Calculated properties

Crystal & Space group & Theory & Computed band gap [eV] \\
\hline
ZrB6 & Pm-3m, cubic & r2SCAN meta-GGA & 0.06 \\
BiBaK & P-62m, hexagonal & HSE06 hybrid DFT & 0.78 \\
MgThAsN & P4/nmm, tetragonal & HSE06 hybrid DFT & 1.64 \\
Sn2RaP2 & I41/amd, tetragonal & r2SCAN meta-GGA & 0.89 \\